r2SCAN+rVV10 gives rhombohedral BaK2Na2Sb2 in R3m a magnetic moment of 0.00 μB per atom.
r2SCAN meta-GGA gives orthorhombic C4RhSc3 in Immm a magnetic moment of 0.00 μB per atom.
r2SCAN meta-GGA gives tetragonal Bi2CsMg2 in I4/mmm a magnetic moment of 0.00 μB per atom.
r2SCAN meta-GGA gives orthorhombic KPb2 in Imma a magnetic moment of 0.00 μB per atom.
r2SCAN+rVV10 predicts that orthorhombic AcCrS3 in Imma has a magnetic moment of 0.00 μB per atom.
r2SCAN+rVV10 predicts that rhombohedral OZr3 in R32 has a magnetic moment of 0.00 μB per atom.
HSE06 hybrid DFT gives hexagonal N2WZn in P63mc a magnetic moment of 0.00 μB per atom.
r2SCAN meta-GGA predicts that orthorhombic FeSeSi in Pmn21 has a magnetic moment of 0.00 μB per atom.
r2SCAN meta-GGA predicts that orthorhombic HfTaTc in Cmcm has a magnetic moment of 0.00 μB per atom.
r2SCAN meta-GGA gives tetragonal Ba2Ge2Mg in P4/mbm a magnetic moment of 0.08 μB per atom.
r2SCAN meta-GGA predicts that rhombohedral KP3Zn4 in R-3m has a magnetic moment of 0.00 μB per atom.
r2SCAN+rVV10 predicts that BrNa3O antiperovskite has a magnetic moment of 0.00 μB per atom.
r2SCAN+rVV10 predicts that hexagonal HfReSi in P-62m has a magnetic moment of 0.00 μB per atom.
r2SCAN meta-GGA gives rhombohedral As2HfO7 in R-3 a magnetic moment of 0.00 μB per atom.
r2SCAN meta-GGA predicts that La2TiO3S2 in Cm has a magnetic moment of 0.00 μB per atom.
r2SCAN meta-GGA gives monoclinic NiP4Ru in P21 a magnetic moment of 0.00 μB per atom.